{"compound": "TiGeSiN4", "space_group": "Pm", "method": "DFT (PBEsol)", "average electron effective mass [m0]": 1.34}
{"compound": "ordered W0.75Mo0.25Se2", "space_group": "P-6m2", "system": "under uniaxial strain of +2% in the [11-20] direction", "method": "r2SCAN+rVV10", "remark": "doubtful", "average electron effective mass [m0]": 0.59}
{"compound": "GeZn2O3", "space_group": "Cm", "system": "using the CdZn2O3 cell parameters", "method": "DFT (PBEsol)", "average electron effective mass [m0]": 0.66}
{"compound": "tin carbide", "space_group": "P63mc", "system": "under uniaxial strain of +3% in the [1-100] direction", "method": "DFT (PBEsol)", "average electron effective mass [m0]": 0.08}
{"compound": "copper indium gallium oxide (Cu2InGaO4)", "space_group": "Pmma", "system": "under uniaxial strain of +3% in the [001] direction", "method": "DFT (PBE)", "remark": "doubtful: the gap is so narrow that the bands may be inverted", "average electron effective mass [m0]": 0.45}
{"compound": "Cd2BeS2Se", "space_group": "P3m1", "method": "PBE+D3(BJ)", "average electron effective mass [m0]": 0.15}
{"compound": "tin cadmium selenide (SnCdSe2)", "system": "atomically thin sheet", "method": "DFT-LDA", "average electron effective mass [m0]": 0.29}
{"compound": "strontium lead fluoride (SrPbF4)", "space_group": "P4/nmm", "system": "using the BaPbF4 cell parameters", "method": "r2SCAN+D3(BJ)", "average electron effective mass [m0]": 0.67}
{"compound": "ZnN2H4Se", "space_group": "P21", "method": "DFT-LDA", "average electron effective mass [m0]": 0.46}
{"compound": "bismuth scandium aluminum oxide (Bi2ScAlO6)", "space_group": "P4/mmm", "system": "external pressure of 3 GPa", "method": "DFT (PBEsol)", "average electron effective mass [m0]": 0.16}
{"compound": "copper aluminum gallium oxide (Cu2AlGaO4)", "space_group": "P-3m1", "method": "DFT (PBEsol)", "average electron effective mass [m0]": 0.52}
{"compound": "scandium gallium aluminum oxide (Sc2GaAlO6)", "space_group": "P-6m2", "system": "under uniaxial strain of -2.25% in the [1-100] direction", "method": "SCAN", "average electron effective mass [m0]": 0.58}
{"compound": "lead magnesium selenide (PbMgSe2)", "space_group": "P3m1", "system": "using the PbCdSe2 cell parameters", "method": "DFT-LDA", "average electron effective mass [m0]": 0.44}
{"compound": "scandium indium aluminum oxide (ScInAl2O6)", "space_group": "P-3m1", "method": "DFT (PBE)", "average electron effective mass [m0]": 0.44}
{"compound": "HgSnS2", "space_group": "P-6m2", "method": "r2SCAN+rVV10", "remark": "doubtful: the gap is so narrow that the bands may be inverted", "average electron effective mass [m0]": 0.18}
{"compound": "AsSbSe2Te", "space_group": "R3m", "method": "PBE+D3(BJ)", "remark": "doubtful: the gap is so narrow that the bands may be inverted", "average electron effective mass [m0]": 0.18}
{"compound": "WSSe", "space_group": "P-6m2", "system": "under biaxial strain of -1% in the (0001) plane", "method": "DFT-LDA", "average electron effective mass [m0]": 0.42}
{"compound": "Pb2ZrTiO6", "space_group": "P4/mmm", "system": "at 5 GPa", "method": "LAK", "remark": "doubtful", "average electron effective mass [m0]": 0.85}
{"compound": "GeSi2", "space_group": "P-3m1", "method": "GFN1-xTB (tight binding)", "average electron effective mass [m0]": 0.31}
{"compound": "hexagonal gallium(III) phosphide", "experiment": "GaP (F-43m): electron mass 0.25 m_e (n-type, cyclotron mass, B along [100], pulsed-field cyclotron resonance)", "method": "WC", "average electron effective mass [m0]": 0.18}
{"compound": "Ruddlesden-Popper strontium orthostannate", "space_group": "I4/mmm", "system": "under biaxial strain of -1.6% in the (110) plane", "method": "r2SCAN meta-GGA", "average electron effective mass [m0]": 0.37}
{"compound": "Ba3SrNb2O9", "space_group": "P-3m1", "method": "DFT (PBE)", "average electron effective mass [m0]": 0.90}
{"compound": "thallium gallium sulfide", "space_group": "P-6m2", "method": "PBE+D3(BJ)", "remark": "doubtful: the gap is so narrow that the bands may be inverted", "average electron effective mass [m0]": 0.08}
{"compound": "Cd3S2Se", "space_group": "Cm", "system": "-2.25% biaxial strain in the (100) plane", "method": "TPSS", "average electron effective mass [m0]": 0.12}
{"compound": "magnesium zinc sulfide (Mg5ZnS6)", "space_group": "Cmmm", "method": "DFT (PBE)", "remark": "doubtful", "average electron effective mass [m0]": 0.40}
{"compound": "InB5Al2N8", "space_group": "I-4m2", "method": "r2SCAN meta-GGA", "average electron effective mass [m0]": 0.47}
{"compound": "magnesium metagermanate", "space_group": "C2/m", "system": "under biaxial strain of +1.5% in the (001) plane", "method": "DFT (PBEsol)", "average electron effective mass [m0]": 0.31}
{"compound": "K4Cl3Br", "space_group": "R-3m", "method": "r2SCAN meta-GGA", "average electron effective mass [m0]": 0.43}
{"compound": "Sc2AlN3", "space_group": "Immm", "system": "-3% biaxial strain in the (001) plane", "method": "r2SCAN meta-GGA", "average electron effective mass [m0]": 0.33}
{"compound": "tantala", "space_group": "Pmmn", "system": "under uniaxial strain of -0.75% in the [010] direction", "method": "DFT (PBE)", "average electron effective mass [m0]": 0.49}
{"compound": "GeSiO4", "space_group": "Imm2", "system": "at 7.5 GPa", "method": "DFT-LDA", "average electron effective mass [m0]": 0.90}
{"compound": "Ga3P2N", "system": "sheet", "method": "DFT-LDA", "average electron effective mass [m0]": 0.14}